Computed values

## monoclinic HfO2 (P21/c), Zr on Hf's site next to interstitial H, net spin 1 μB at charge 0 and 0 μB at charge -1, in a metastable form at charge 0
HSE results
remark: one charge is never the lowest (negative U); the host also self-traps holes; such values missed their lab check
emission FWHM at 0 K for hole capture in charge state -1: 0.57 eV